Calculations on Ge2SSb2SeTe3 in Cm, No. 8 with mBJ (remark: doubtful: the gap is so narrow that the bands may be crossed or inverted) yield a calculated VBM–CBM gap of 0.1 eV. With r2SCAN, we obtain for a Ge-for-P substitution (site 1 of 4) in P2PtSn3 in P1, No. 1 (doped with 12.5% germanium) a DOS near E_F (about ±0.4 eV) of 0.209 states/eV per atom. With LDA, we obtain for a Zn-for-Ga substitution (site 2 of 2) in Al3Ga2InP6 in Cm, No. 8 (1 out of 6) (remark: doubtful: it includes the strain energy of another functional's geometry) a ΔE_sub of 0.9 eV. Calculations on the rhombohedral F3Ga(10-10) surface (7.2-Å-thick slab) with PBE yield a VBM depth below vacuum of 9.6 eV. Calculations on the Sn2Zr(010) surface in Fddd, No. 70 (4.8-Å-thick slab) with PET-OMAD-S (machine-learned potential) yield an E_surf of 1.3 J m-2. With rev-vdW-DF2, we obtain for AlGa2Nb3N8 in Pm (remark: doubtful) a harmonic average of the effective mass of holes over crystal directions of 1.481 m₀. With PBEsol, we obtain for GeNiPt in Pmmn, No. 59 a volume per atom of 14 A^3/atom. Calculations on the (100) surface of TlGaSeTe in P4/mbm (4.2 Å film) with PBE yield an E_surf of 0.2 J m-2. Calculations on an As-for-Te substitution in MnTe in P6_3/mmc, No. 194 (1 out of 16) with LDA (remark: doubtful) yield a net magnetic moment of the simulation cell (spin only) of 41.66 μ_B. With PET-OMat-S (machine-learned potential), we obtain for CoCrIrPb in F-43m, No. 216 a polycrystalline P-wave velocity of 3.967 km s⁻¹, a transverse acoustic velocity v_T in polycrystalline form of 1.894 km s⁻¹ and a Debye temperature Θ_D from the average sound velocity of 253.4 K. Calculations on Si2GeO6 in C222 with HSE06 (remark: doubtful: it includes the strain energy of another functional's geometry) yield a mixing energy relative to SiO2 and GeO2 in the P6222 structure of 1.685 meV atom⁻¹. Calculations on the (010) surface of iridarsenite (IrAs2) in P21/c (6.1 Å film) with r2SCAN yield an average nearest-neighbour interatomic distance of 2.410 Å, an extent of the slab's atomic coordinates along the surface normal of 4.697 Å and a min. internuclear distance of 2.359 Å.